Task: estimate the PBEsol result for W_Sc substitution at the Σ5 (310)[001] STGB in Cu3Au-type Al3Sc (0.95 solute atoms/nm²) (remark: not checked against measurements).
Answer: segregation energy at the most favorable site relative to the corresponding bulk Al3Sc site, negative if segregating -0.74 eV